DFT results

formula  space group  system  method  enthalpy of solution of Al substituting for Si [eV]  solution energy of Al on the Si site at saturation [eV]  ΔV per Al-for-Si substitution [Å^3]
Pt$_{3}$GaSi$_{5}$  Pmn2$_{1}$  single aluminum impurity atom  r²SCAN  -0.14  0.97  2.7